First-principles data

Compound, Case, Method, Remark, "Infrared intensity (per cell, field normal to the surface) [km/mol]"
α-cristobalite SiO2(101) slab bearing 4.9 single silanols (≡Si-OH) per square nanometer of surface, "band of the O-H stretch of OH bonded to Si (one mode per cell) at the reacting site before the step O-Hf(C5H5)(OH)2* + H2O → O-Hf(OH)3* + CpH (earlier: HfCp(NMe2)3 binds at O-H and loses NMe2 as HNMe2, then H2O replaces the grafted group's NMe2 with OH, releasing HNMe2 (twice)), 1.6 nm² cell", r²SCAN+rVV10, not checked against measurements, 5.0
amorphous InGaZnO4 with 6.9 OH/nm², "band of the antisymmetric C-H stretch of CH3 bonded to C (4 modes per cell) at the reacting site after the step O-AlMe(OiPr)* + H2O → O-Al(OH)(OiPr)* + CH4 (earlier: AlMe2(OiPr) monomer binds at O-H and loses Me as CH4), 1.2 nm² cell", r²SCAN+rVV10, "not checked against measurements; one small patch, and a learned potential made the glass; the product may have lower forms", 13
clean Si(111)(2×2) with adatoms, "band of the antisymmetric Ge-H stretch of GeH3 bonded to Si (4 modes per cell) at the reacting site after the step Ge2H6(g) → GeH3* + GeH3* (at an adatom and the nearest rest atom (bare Si and bare Si)), 1.5 nm² cell", r²SCAN+rVV10, not checked against measurements; the product may have lower forms, 0.7
pristine Ru(0001), "band of the skeletal bend at C bonded to O, Ru and W (mixed with the skeletal bend at W bonded to four C and four Ru; the lower in wavenumber of 2 such; one mode per cell) at the reacting site after the step W(CO)5* → W(CO)4* + CO* (earlier: W(CO)6 dissociates at its bond to CO), 1.0 nm² cell", rev-vdW-DF2, not checked against measurements; the product may have lower forms, 0.1
"NH2/NH-terminated β-Si3N4(0001) (6.0 NH2 nm⁻², 6.0 NH nm⁻²)", "band of the bend of NH bonded to Mo and N (mixed with the rock of NH2 bonded to N; the higher in wavenumber of 2 such; one mode per cell) at the reacting site after the step N-MoF5* + N2H4 → N-MoF4(NHNH2)* + HF (earlier: MoF6 binds at N-H and loses F as HF; one surface proton had also moved), 1.5 nm² cell", GGA-PBEsol, not checked against measurements; the product may have lower forms, 0.7
pristine Ir(111), "band of the symmetric C-H stretch of CH3 bonded to Ga (2 modes per cell) at the reacting site after the step GaMe3 → GaMe2* + Me*, 1.0 nm² cell", rev-vdW-DF2, not checked against measurements; the product may have lower forms, 8.4